| crystal | symmetry | case | method | remark | result |
|---|---|---|---|---|---|
| amorphous Si3N4 with 4.3 NH2 and 4.3 NH per nm² | - | imidazole adsorbed, 1.16 nm² cell | transition-state theory on r2SCAN+rVV10 | not checked against measurements; one patch of a glass that a learned potential made; the slab has a lower form | Arrhenius E_a for molecular desorption at 250 °C 0.85 eV; log10 of the pre-exponential factor for molecular desorption in s⁻¹ at 250 °C 17.1; log10 of the rate constant for non-dissociative desorption in s⁻¹ at 150 °C 7.0; log10 of the rate constant for non-dissociative desorption in s⁻¹ at 250 °C 9.0; log10 of the rate constant for non-dissociative desorption in s⁻¹ at 350 °C 10.3; log10 of the rate constant for non-dissociative desorption in s⁻¹ at 450 °C 11.2 |
| reaction of the silicon oxynitride model cluster Si(NH2)2(OH)-OSiH3 with aqueous HF2⁻ to break the Si–O bond | - | associative pathway, 3 additional explicit waters, etchant concentration 1 mol/L | LC-ωPBE-D3(BJ)/SMD//B3LYP-D4 | this method missed its lab check; the change with temperature is unreliable; probably overstates the barrier, as another protonated group would leave first | log10 of the Eyring rate constant per bond (s⁻¹) at 80 °C and 1 M etchant 1.6 |
| bond cleavage in SiH2N(CH3)2* to yield N(CH3)2* and SiH2* on the Si-terminated HfSi(210) slab (bulk cell with b < c < a) | - | - | harmonic transition-state theory on r2SCAN+rVV10//rev-vdW-DF2 | the same calculation in rev-vdW-DF2 missed its lab check on barriers | log10 of the forward rate constant in s⁻¹ at 200 °C 3.2; log10 of the forward rate constant in s⁻¹ at 300 °C 5.1; log10 of the forward rate constant in s⁻¹ at 400 °C 6.4; base-10 logarithm of the per-site reverse rate constant in s⁻¹ at 300 °C and unit coverages 7.8 |
| InP | - | niobium on the indium site (Nb(In)) | r2SCAN+rVV10 with HSE06 band edges | - | E_ZPL (electron capture, initial charge +1) 0.76 eV; d_FC (electron capture, initial charge state +1) 0.15 eV; mean energy of the phonons coupled to electron capture by a center of charge +1 28 meV; lower limit on the Huang–Rhys factor for electron capture by a center of charge +1 5.2; classical barrier for nonradiative electron capture in the +1 charge state 0.63 eV; PL FWHM (300 K, electron capture, initial charge +1) 0.22 eV |
| vapor-phase conversion of MoF6 and Al(CH3)3 into Mo(CH3)F5 and Al(CH3)2F by exchange of ligands | - | - | CCSD(T)//ωB97X-D3(BJ) | not checked against measurements | 298 K reaction enthalpy -91.8 kJ/mol |
| orthorhombic ordered Mg0.5Zn0.5O | Pmc21, #26 | arsenic on the zinc site (As(Zn)), atomically ordered alloy | hybrid DFT (HSE06) | this charge state isn't settled | nearest-neighbour distance d_NN of As (neighbour: O), charge +3 1.70 angstrom; off-center distance of the As dopant, charge state +3 0.03 angstrom; nearest-neighbour distance d_NN of As (neighbour: O), charge +1 1.81 angstrom; off-center distance of the As dopant, charge state +1 0.04 angstrom |
| gas-phase reaction Ba(OiPr)2 → Ba(OH)(OiPr) + propene | - | - | transition-state theory on r2SCAN-D4//PBE0-D3(BJ) | not checked against measurements | log10 of the HPL rate constant k∞ in s⁻¹ at 200 °C -14.2; log10 of the HPL rate constant k∞ in s⁻¹ at 300 °C -9.4; log10 of the HPL rate constant k∞ in s⁻¹ at 400 °C -5.9 |
| gaseous Si(OH)2(OMe)2 | - | name: dihydroxydimethoxysilane | CCSD(T)//ωB97X-D3(BJ) | not checked against measurements | VIE 10.96 eV; adiabatic ionization energy 9.99 eV |
| an adlayer of tmm on Ru(0001) | - | 1.02 nm² cell, tmm: trimethylenemethane | rev-vdW-DF2 | a forced packing, past saturation | electron work function at a surface coverage of 5.9 nm⁻² 4.49 eV; average QTAIM (Bader) charge per adsorbate at 5.9 nm⁻² -0.41 e |
| amorphous SiO2 slab with 4.1 Si-bound CH3 groups per nm² of surface | - | etch step (*O)3Si(CH3) + HF(g) + H2O(g) → (*O)2SiF(CH3) + *OH + H2O(g) (HF breaking the Si-O back bond, with H2O as the proton's relay), at the Si atom initially coordinated to three O at 1.62, 1.64 and 1.67 Å and one C at 1.85 Å, breaking the 1.62 Å bond, 1.45 nm² supercell | HSE06-D3(BJ)//r2SCAN+rVV10 | not checked against measurements; a better way to the gas may need less; may include the release of crowding strain; one patch of a glass that a learned potential made; one site of one small amorphous model | energy required to desorb the volatile reaction product 0.51 eV |
| cubic CoSi | P213, #198 | free-standing [110] NW (diameter 0.81 nm), 30 atoms per unit cell, composition Co15Si15 | RPBE on rescaled r2SCAN geometries | not checked against measurements | energy ΔE above the bulk crystalline phase (T = 0 K) 0.711 eV per atom; effective surface energy γ_eff at 0 K (excess energy per nominal area) 2.11 J/m^2 |
| [Si(C3H4O3)(OH)3]⁻(aq) | - | trigonal bipyramidal, singlet, ligand bound by 1 alcohol O and 1 carboxyl O; ligand, in any protonation state: L-lactate | ωB97M-V/SMD//B3LYP-D4 with no outer waters | - | Wiberg bond order from Si to the ligand's alcohol O 0.67; Wiberg bond order of the Si–O(carboxyl) bond 0.37; smallest Wiberg bond order among the Si–OH bonds 0.62; WBI_max(Si–OH) 0.70 |
| gas-phase conversion of Al(CH3)2Cl to Al(SiCl3)(CH3)Cl via silylation by SiHCl3 with release of CH4 | - | - | ωB97X-D3(BJ) | - | length of the reacting Al–C bond in the first reactant 1.94 angstrom; Mayer bond order of the reacting Al-C bond in the first reactant 1.10; atomic charge of Al in the first reactant from Hirshfeld population analysis 0.58 e; separation between the H and Si atoms of the second reactant's reacting bond 1.47 angstrom; Mayer bond order of the reacting H-Si bond in the second reactant 0.94 |
| free-standing wz-AlN(10-10) (bulk space group P6_3mc, thickness of 6 cation layers) | - | 4 adsorbed H2O per face in a 2×1 cell (31 Å²) | r2SCAN+rVV10 | not checked against measurements | separation of cation layers 1 and 2 (layer 1 outermost, mean of the two faces) 3.475 angstrom; separation of cation layers 2 and 3 (layer 1 outermost, mean of the two faces) 2.682 angstrom; separation of cation layers 3 and 4 (layer 1 outermost, mean of the two faces) 2.686 angstrom |
| unsupported ZnO(110) film (NaCl structure, Fm-3m, 7 cation layers) | - | zero adsorbate coverage | one-shot HSE06 on r2SCAN+rVV10 orbitals and geometries | not checked against measurements; it may have no barrier to the lower form; only metastable | γ_surf (mean of both faces) 1.65 J/m^2; E_rel (ref. bulk WZ, P63mc) 632.9 meV per cation |
| low-density non-crystalline InGaZnO4 (mass density 5.53 g/cm³) | - | Ga atom (bonded to 4 O; 3.00 Å from the defect) at interstitial H (charge +1; as a hydroxyl; nearest metals In at 2.6 Å, Zn at 2.7 Å, In at 2.8 Å, Ga at 3.0 Å and In at 3.1 Å) | DFT (r2SCAN) | not checked against measurements; a learned potential made the glass; without the cell's charged background, about 0.2 eV higher per unit of positive charge; with the core hole its sign may differ | initial-state Ga 1s binding energy relative to the average for gallium in the defect-free film 0.16 eV; Ga 1s BE shift (initial state only, same atom, defective minus pristine) 0.05 eV |
| m-HfO2 | - | tin on the hafnium site adjacent to an oxygen-site vacancy (Sn(Hf)–V(O)), charge -1, spin 1/2, on the O site with 3 Hf at a mean 2.08 Å, about C1 symmetry, nucleus: O with 3 Hf at 2.09 to 2.14 Å and 1 Sn at 2.44 Å, 2.44 Å from the atom with the most spin | DD-PBE0 on HSE06 geometries | - | isotropic ¹⁷O HFCC -62.4 MHz; oxygen-17 anisotropic hyperfine constant b, defined by A∥ = a + 2b -6.62 MHz; C_Q(¹⁷O) 0.42 MHz; integrated spin magnetization in the atom's Voronoi volume 0.058 electrons |
| fluorine interstitial defect in amorphous In-Ga-Zn oxide of metal composition In:Ga:Zn = 10:1:1 | - | at a site where it rests at charge -1 as a fluoride ion, with F bonded to In at 2.24 Å, Zn at 2.42 Å, In at 2.50 Å, In at 2.64 Å, Fermi level at the conduction band minimum, against ½F2 | DFT (r2SCAN) | a learned potential made the glass; not checked against measurements; one site in one model | defect formation energy, q = -1 -3.19 eV |
| cubic Cu | Fm-3m, #225 | complex formed by two interstitial hydrogen atoms, 108-site cell, pair separation 2.58 Å, 2 common host neighbours, 6 Cu neighbours for each H | DFT (r2SCAN) | not checked against measurements | E_bind (> 0 attractive, < 0 repulsive) 0.005 eV |
| amorphous multicomponent oxide with In, Ga and Zn cations in a mole ratio of 5:1:3 | - | O atom (bonded to 2 In and 1 Ga at 1.83 to 2.24 Å), melt-quench model no. 3, without defects | HSE06 on r2SCAN geometries | such values missed their lab check; a learned potential made the glass | C_Q(¹⁷O) 3.65 MHz |
| neon–phosphorus neutral-atom pair in isolation | - | head-on impact, CM-frame energies, lowest electronic state obtained | scalar-relativistic ωB97M-V | not checked against measurements | r_min at 1000 eV 0.3496 angstrom; r_min at 3000 eV 0.2146 angstrom |
| SnS-structured monolayer GeS | - | armchair strain: -2%, zigzag axis: fixed, ions relaxed, initial structure: polar | r2SCAN+rVV10 | not checked against measurements | shortest Ge-S bond distance (Ge coordination number 5) 2.40 angstrom; longest Ge-S distance for 5-coordinate Ge 3.40 angstrom |
| sublimation of 1/2 mol of solid Ta2I10 to give 1 mol of gaseous TaI5 | - | molecular crystal (hypothetical), prototype: Nb analogue, space group: P-1, f.u. per primitive cell: 1 | rev-vdW-DF2 | this method missed its lab check on differences between like compounds | ΔE_ZPE (gas minus crystal) -1.4 kJ/mol |
| bond scission of adsorbed CH3C(CH)O that gives CH3C(C)O* and H* on molybdenum (110) | - | - | harmonic transition-state theory on optB88-vdW//rev-vdW-DF2 | the same calculation in rev-vdW-DF2 missed its lab check on barriers | log10 of the forward rate constant in s⁻¹ at 200 °C 6.4; log10 of the forward rate constant in s⁻¹ at 300 °C 7.6; log10 of the forward rate constant in s⁻¹ at 400 °C 8.5; base-10 logarithm of the per-site reverse rate constant in s⁻¹ at 300 °C and unit coverages 4.1 |
| tantalum–platinum neutral-atom pair in isolation | - | spin-polarized (unrestricted), lowest state found | scalar-relativistic r2SCAN | - | ⟨S^2⟩ at 1.6 Å separation 1.39; ⟨S^2⟩ at 1.8 Å separation 1.39; ⟨S^2⟩ at 2 Å separation 1.42 |
| the gas-phase dissociative electron attachment e⁻ + TaCl4(OEt) → TaCl3(OEt) + Cl⁻ | - | - | ωB97M-V//ωB97X-D3(BJ) | not checked against measurements | thermochemical reaction threshold ΔE(0 K) 0.24 eV |
| gas-phase reaction BiMe2 → BiMe + Me | - | - | ωB97M(2)//PBE0-D3(BJ) | not checked against measurements | DH_298 (bond dissociation enthalpy) 170.6 kJ/mol |
| N on O's site in amorphous In-Ga-Zn oxide (In:Ga:Zn = 2:3:1) | - | at an O site originally bonded to Ga at 1.83 Å, In at 2.01 Å, In at 2.33 Å | HISS | a learned potential made the glass; not checked against measurements, and a related check on crystals missed; a single hole may be bound too weakly; one site in one model | (+/0) charge transition level below the CBM 1.87 eV; (0/−) charge transition level below the CBM 1.19 eV; (+/0) charge transition level above the VBM 1.91 eV; (0/−) charge transition level above the VBM 2.59 eV |
| gaseous PbOF | - | name: fluorooxolead | CCSD(T)//ωB97X-D3(BJ) | not checked against measurements; a ground state's spin is unsure | adiabatic ionization energy 9.80 eV |
| indium gallium oxide (amorphous, 1 In per 1 Ga) | - | In atom (bonded to 5 O at 2.05 to 2.22 Å), melt-quench model no. 4, without defects | HSE06 on r2SCAN geometries | such values missed their lab check, which had only other elements; a learned potential made the glass | quadrupole coupling constant C_Q of ¹¹⁵In 249 MHz |
| 4H-SiC | - | silicon-on-carbon antisite (Si(C)), 4H polytype, charge 0, C3v symmetry, local vibrational mode: the 2nd highest of 2, 2-fold degenerate, in a phonon gap | PBEsol at r2SCAN's lattice | its lab check passed, but had no case like this | vibrational frequency in the harmonic approximation 654 cm⁻¹ |
| RuAl | Pm-3m | Pd on Ru's site at the antiphase boundary on (112), with a shift of 1/2[11-1], after sliding sideways from the ideal structure | DFT (r2SCAN) | not checked against measurements | segregation energy at the site closest to the fault plane (negative = bound) 0.819 eV; ΔE_seg (most favorable site near the fault, negative = segregation favored) 0.355 eV |